crystal, case, functional, remark, lower end of the estimated range of log10 of the TiN(100) versus SiO2 uptake-rate ratio at 150 °C, lower end of the estimated range of log10 of the TiN(100) versus SiO2 uptake-rate ratio at 250 °C, "upper estimate of the log10 relative uptake rate, TiN (100) versus SiO2, at 150 °C", "upper estimate of the log10 relative uptake rate, TiN (100) versus SiO2, at 250 °C"
bare TiN(100) versus amorphous SiO2 with 4.1 OH per nm², "initial uptake of (benzene)(1,3-cyclohexadiene)ruthenium after the inhibitor (dimethylamino)trimethylsilane (100 Pa; a layer with a one-molecule gap in each cell wherever it stays), precursor at 10 Pa", transition-state theory on optB88-vdW//r2SCAN+rVV10 (no better than guessing on published processes), "r2SCAN+rVV10 missed its lab check on sticking probabilities; first steps on ideal surfaces, not a film's selectivity; one patch of a glass that a learned potential made; the limits are for a further step that takes 1 s or no time; the slab has a lower form; this approach missed its lab check on selectivity; uptake on SiO2 is rough; uptake on TiN(100) may be too high", 11.0, 9.9, 17.2, 17.6